Computed values

At the LDA level, SnPtTe$_{4}$ (P2/m) (under biaxial strain of -3% in the (010) plane, other dimensions fixed) shows a strain energy per atom of 24.30 meV/atom and an average in-plane stress (tensile positive) of -5.396 GPa.

At the PBEsol level, GeSi$_{2}$O$_{6}$ (C222) (ε_[010] = +2%, uniaxial) shows a strain energy per atom of 1.493 meV/atom and a uniaxial stress σ (positive in tension) of 1.724 GPa.

According to GFN1-xTB (tight binding), brookite (TiO$_{2}$) (uniaxial [010] strain of -1.5%, laterally clamped) has a strain energy per atom of 1.681 meV/atom and a uniaxial stress σ (positive in tension) of -3.767 GPa.

At the PBEsol level, BiCoO3 (R3c) (+2% biaxial strain in the (0001) plane, other dimensions held) (remark: doubtful) shows a strain energy per atom of 10.92 meV/atom.

According to rev-vdW-DF2, ordered PdSe$_{1.5}$S$_{0.5}$ (P2$_{1}$) (+1.5% (001) biaxial strain) (remark: doubtful) has a strain energy per atom of 3.523 meV/atom.

According to MACE-MPA-0 (machine-learned potential), SnWO$_{5}$ (Pmc2$_{1}$) (ε_[001] = +1%, uniaxial) has a strain energy per atom of 0.185 meV/atom and a uniaxial stress σ (positive in tension) of 0.353 GPa.

According to rigid-ion Morse (force field), monoclinic ZrO$_{2}$ (-1% (001) biaxial strain) has a strain energy per atom of 4.022 meV/atom and an average in-plane stress (tensile positive) of -5.422 GPa.

At the rev-vdW-DF2 level, 1T-HfSe2 (P-3m1) (-3% biaxial strain in the (0001) plane) shows a strain energy per atom of 21.47 meV/atom and an average in-plane stress (tensile positive) of -4.768 GPa.

At the MACE-MPA-0 (machine-learned potential) level, CdHgSSe (P3m1) (+0.8% uniaxial strain along [0001]) shows a strain energy per atom of 0.349 meV/atom and a uniaxial stress σ (positive in tension) of 0.493 GPa.

According to GFN1-xTB (tight binding), ordered Hf$_{0.125}$Ti$_{0.875}$N (P2/m) (-1% (100) biaxial strain) has a strain energy per atom of 1.930 meV/atom and an average in-plane stress (tensile positive) of -4.152 GPa.

According to SevenNet-0 (machine-learned potential), MnGeN$_{2}$ (P3m1) (+1% (0001) biaxial strain) (remark: not the ground state) has a strain energy per atom of 1.011 meV/atom and an average in-plane stress (tensile positive) of 1.350 GPa.

At the PBEsol level, CdZn$_{2}$O$_{3}$ (Cm) (ε_[100] = -1.5%, uniaxial) shows a strain energy per atom of 0.897 meV/atom and a uniaxial stress σ (positive in tension) of -1.350 GPa.

At the optB88-vdW level, PdHg2Zn (Pmm2) (+3% biaxial strain in the (001) plane) (remark: doubtful) shows a strain energy per atom of 4.516 meV/atom.

According to LDA, ordered Sn$_{0.25}$Ge$_{0.75}$ (P$\bar{3}$m1) (+1.6% (0001) biaxial strain) has a strain energy per atom of 5.656 meV/atom and an average in-plane stress (tensile positive) of 2.245 GPa.

At the PBEsol+D3 level, In$_{2}$GaP$_{3}$ (I$\bar{4}$m2) (-3% (001) biaxial strain) shows a strain energy per atom of 14.49 meV/atom and an average in-plane stress (tensile positive) of -3.328 GPa.

At the PET-OMat-S (machine-learned potential) level, 6H-ZnS (P63mc) (-1.6% biaxial strain in the (0001) plane) shows a strain energy per atom of 4.906 meV/atom and an average in-plane stress (tensile positive) of -2.447 GPa.

According to PET-OMAD-S (machine-learned potential), ordered Mg$_{0.25}$Cd$_{0.5}$Zn$_{0.25}$S (P3m1) (under biaxial strain of +1.5% in the (0001) plane, other dimensions fixed) has a strain energy per atom of 4.234 meV/atom and an average in-plane stress (tensile positive) of 1.933 GPa.

At the PET-OMAD-S+D3(BJ) (machine-learned potential) level, SnSSe (C2/m) (uniaxial [010] strain of +1%, laterally clamped) shows a strain energy per atom of 0.795 meV/atom and a uniaxial stress σ (positive in tension) of 1.111 GPa.

At the PET-OMat-S (machine-learned potential) level, Mg2Zn3S4Se (R3m) (+3% uniaxial strain along [11-20]) shows a strain energy per atom of 4.028 meV/atom and a uniaxial stress σ (positive in tension) of 1.919 GPa.

According to PBE+D3(BJ), CdGa2SnO6 (P-3m1) (+2% biaxial strain in the (0001) plane, other dimensions held) has a strain energy per atom of 9.539 meV/atom and an average in-plane stress (tensile positive) of 6.145 GPa.

At the GFN1-xTB (tight binding) level, GeSi$_{5}$ (I$\bar{4}$m2) (-0.5% (110) biaxial strain) shows a strain energy per atom of 0.451 meV/atom and an average in-plane stress (tensile positive) of -0.651 GPa.

According to PW91, cubic perovskite BaZrO$_{3}$ (+0.8% (110) biaxial strain) has a strain energy per atom of 1.678 meV/atom and an average in-plane stress (tensile positive) of 2.333 GPa.

At the GFN1-xTB (tight binding) level, Al$_{5}$NP$_{4}$ (Imm2) (ε_[010] = +1.6%, uniaxial) shows a strain energy per atom of 1.542 meV/atom and a uniaxial stress σ (positive in tension) of 1.576 GPa.

At the PBEsol level, ordered Ga$_{0.5}$Al$_{0.5}$Bi (P3m1) (+2% (0001) biaxial strain) shows a strain energy per atom of 6.907 meV/atom and an average in-plane stress (tensile positive) of 1.720 GPa.

According to MACE-MPA-0 (machine-learned potential), Co9S8 (Fm-3m) (+2.25% biaxial strain in the (001) plane, other dimensions held) has a strain energy per atom of 13.28 meV/atom and an average in-plane stress (tensile positive) of 6.360 GPa.

According to GFN1-xTB (tight binding), GeSi$_{2}$N$_{4}$ (Cc) (ε_[010] = -2.4%, uniaxial) has a strain energy per atom of 4.614 meV/atom and a uniaxial stress σ (positive in tension) of -5.601 GPa.

At the PBEsol level, alpha-NaAlO$_{2}$ (uniaxial [1$\bar{1}$00] strain of +1%, laterally clamped) shows a strain energy per atom of 0.956 meV/atom and a uniaxial stress σ (positive in tension) of 3.188 GPa.

According to MACE-MPA-0 (machine-learned potential), ordered Sn$_{0.5}$Si$_{0.5}$O$_{2}$ (C2/m) (under biaxial strain of +2% in the (100) plane, other dimensions fixed) has a strain energy per atom of 4.010 meV/atom and an average in-plane stress (tensile positive) of 1.510 GPa.

At the PBE level, Ti$_{3}$SeS$_{2}$ (P$\bar{6}$m2) (uniaxial [0001] strain of +1%, laterally clamped) shows a strain energy per atom of 1.239 meV/atom and a uniaxial stress σ (positive in tension) of 2.880 GPa.

According to MACE-MPA-0 (machine-learned potential), ordered In$_{0.5}$Ga$_{0.5}$N (Pmn2$_{1}$) (uniaxial [010] strain of +2%, laterally clamped) has a strain energy per atom of 3.989 meV/atom and a uniaxial stress σ (positive in tension) of 4.639 GPa.

At the r2SCAN level, ordered Ta$_{0.25}$Nb$_{0.75}$As$_{0.5}$P$_{0.5}$ (Pmm2) (-2.4% (001) biaxial strain) shows a strain energy per atom of 22.73 meV/atom and an average in-plane stress (tensile positive) of -9.077 GPa.

At the MACE-MPA-0 (machine-learned potential) level, KLaSn2O6 (P4/mmm) (+2.4% biaxial strain in the (001) plane, other dimensions held) shows a strain energy per atom of 15.54 meV/atom and an average in-plane stress (tensile positive) of 7.004 GPa.